Computed values

Ag substituting for Al at the (211) twin boundary of θ-CuAl₂, 2.71 at/nm² of solute
functional: r2SCAN meta-GGA
remark: may include another fault beside the boundary
nearest-neighbour Ag–Al spacing (minimum): 2.57 Å
nearest-neighbour Ag–Cu spacing (minimum): 2.62 Å
Bader charge on the silver solute: -1.06 e
extra boundary-normal displacement of the grains compared with the clean boundary (positive = expansion): 0.06 Å